At the PBEsol+D3(BJ) level, a neutral Hg vacancy defect (VHg) (site 1 of 3) in HgCdSTe (space group P3m1) (36-atom cell) shows a M_tot per cell of 0.007 Bohr magnetons and a maximum atom-resolved spin moment of 0.001 Bohr magnetons.
At the WC level, the (100) VAgBaTe3 surface (space group P2_1/m) (7.8 Å film) shows an electron work function of 4.41 eV.
According to PBEsol, Ir substituting for Cu in θ-Al2Cu (space group I4/mcm) (6.25% Ir) has a DOS within ~0.4 eV of EF of 0.374 states/eV per atom.
According to LDA, the (101) Co8Ta surface (space group I4/mmm) (9.6 Å film) has a calculated E_gap of 0.00 eV.